{"formula": "MgTaTi", "sg": "P4/nmm", "case": "Mo substituting for Ta, site fraction 1/8", "xc": "hybrid DFT (HSE06)", "electronic DOS in a window of about ±0.4 eV centered on the Fermi energy [states/eV per atom]": 0.637}